Calculated properties

| Compound | Symmetry | Functional | Result |
|---|---|---|---|
| ZnMnHfS4 | Imma | r2SCAN meta-GGA | average Zn Bader charge 1.00 e; average Mn Bader charge 1.30 e; average Hf Bader charge 2.28 e; average S Bader charge -1.14 e |
| LiRhCu6 | P-6m2 | r2SCAN meta-GGA | average Li Bader charge 0.85 e; average Rh Bader charge -0.48 e; average Cu Bader charge -0.06 e |
| BaPtP | P2_13 | r2SCAN meta-GGA | average Ba Bader charge 1.29 e; average Pt Bader charge -0.78 e; average P Bader charge -0.51 e |
| Sm2Ru3Sn5 | I-43m | r2SCAN meta-GGA | average Sm Bader charge 1.46 e; average Ru Bader charge -0.91 e; average Sn Bader charge -0.04 e |